Computed values

GGA-PBEsol run on 8H-ZnS (P63mc), neutral Zn vacancy (V_Zn) (site 3 of 4), 48 atoms/cell (remark: doubtful: the moment doesn't fit the electron count, so bands are partly filled on this k-mesh) finished: total spin magnetic moment of the cell = 0.851 μB, maximum atom-resolved spin moment = 0.091 μB
PW91 run on Mg3FeF8 (Cmmm), neutral F vacancy (site 3 of 3), 24-atom cell finished: total spin magnetic moment of the cell = 7 μB, maximum atom-resolved spin moment = 3.488 μB